First-principles data

Crystal; Symmetry; Case; Functional; Remark; Result
Ca2Mg3Y; P4/mmm; In substituting for Mg (14-fold site), 1 in 12; vdW-DF-cx; -; electronic density of states near the Fermi level (within about 0.4 eV) 0.863 states/eV per atom
MoSTe; Imm2; sheet, 1 layer; optB88-vdW; -; computed bandgap 1.1 eV
Pd3InSn2; Cmcm, #63; -; DFT-PBEsol; -; bulk modulus 118 GPa
Cs3NaTe4(100) surface; Immm, #71; 8.6 Å thick; SCAN+rVV10; doubtful: it includes the strain energy of another functional's geometry; surface energy σ 0.3 J/m^2
Pd8AuSn6(11-20) surface; R-3, #148; 7.8 Å thick; hybrid DFT (HSE06); -; computed bandgap 0.0 eV
Mg3Sc3Pd2Au; -; (10-10) film, about 12 Å thick (on the ordered crystal's own axes), with In for the outermost Mg; vdW-DF-cx; -; vacuum work function 3.4 eV
Heusler Co2MnGa; -; Au_Mn center, 1 in every 8 substituted; DFT (r2SCAN); -; "lattice parameter a 5.722 angstrom; mean distance between the dopant and its 8 nearest neighbours 2.504 angstrom; relative change in mean atomic volume 2.368 %"
Rb2H2Te(010) surface; C2/c, #15; 8.9 Å thick; SCAN+rVV10; -; electron affinity 1.1 eV
SrMnRhGe2; I-4m2; (100) surface, 6.2 Å film; DFT-PBEsol; -; "electronic density of states near the Fermi level (within about 0.2 eV) 0.522 states/eV per atom; spin polarization near EF 1.18 %; highest spin magnetic moment among all atomic sites 3.251 μB"
CoAsO4; C2/m, #12; -; HSE06+D3; -; "lattice parameter a 10.38 angstrom; unit-cell edge length b 2.813 angstrom; c 4.826 angstrom; volumetric mass density 5.240 g cm⁻³; ⟨dNN⟩ 1.837 angstrom; conventional unit-cell parameter β 117.1 deg"
YCo2AlC; Cmcm, #63; Cu_Co center, 1 in every 12 substituted; hybrid DFT (HSE06); -; ΔE_sub 0.1 eV
LaRuSn3; I4mm; (100) surface, 7.1 Å film; optPBE-vdW; doubtful: it includes the strain energy of another functional's geometry; surface energy σ 0.9 J/m^2